Simulation summary

clean ruthenium (0001) surface, reaction [C6H4FN]H* + Ru(EtCp)2 → [C6H4FN]Ru(EtCp)* + EtCpH (Ru(EtCp)2 = bis(ethylcyclopentadienyl)ruthenium) at a full inhibitor layer of FC6H4NH2 (bound by FC6H4NH2 → C6H5NF* + ½ H2; 2.5 per nm²), less one molecule per cell,, simulation cell cross-section 1.57 nm² by rev-vdW-DF2//r²SCAN+rVV10 (remark: not checked against measurements) → apparent activation energy relative to the separated reactants 1.90 eV, ΔE‡ (from the adsorbed state) 2.77 eV, ΔE_rxn (separated reactants → adsorbed products) 1.27 eV, ΔE, separated reactants → separated products 0.74 eV
bare (100) face of TiN, reaction MoO2(acac)2 → C10H13MoO6* + H* (by C-H scission, on the surface's metal atoms; MoO2(acac)2 = bis(acetylacetonato)dioxomolybdenum), 1.78 nm² surface unit cell, gas-phase pressure of 10 Pa by transition-state theory on optB88-vdW//r²SCAN+rVV10 (remark: r2SCAN+rVV10 missed its lab check on sticking probabilities; assumes that the H is carried off; crowded by its periodic images; the adsorbed molecule has a nearly broken bond; with estimated vibrations) → log₁₀ of the net reaction rate per surface site (s⁻¹) at 150 °C, side reactions ignored -0.3, log₁₀ of the net reaction rate per surface site (s⁻¹) at 250 °C, side reactions ignored 2.1, log₁₀ of the net reaction rate per surface site (s⁻¹) at 350 °C, side reactions ignored 3.5, log₁₀ of the net reaction rate per surface site (s⁻¹) at 450 °C, side reactions ignored 4.0